We ran PBEsol on HSE06 geometries on N on O's site next to interstitial Li in wurtzite ZnO (P63mc) (charge +1, spin 1/2, about Cs symmetry) and found that its net spin on all the Li atoms is 0.00 electrons, its net spin on all the N atoms is 0.53 electrons, its net spin on all the O atoms is 0.31 electrons and its net spin on all the Zn atoms is 0.17 electrons.